Calculated properties

formula  symmetry  case  theory  remark  result
Li2MgMnF6  #146  V_Mg (q = 0) defect, 40-atom cell  HSE  doubtful: the k-mesh, or the interpolation on it, may be too coarse  theoretical electronic gap between occupied and empty levels 0.060 eV
Ca2Ru3O8(110) surface  #12  5.0 Å film  HSE  doubtful  theoretical E_g 1.47 eV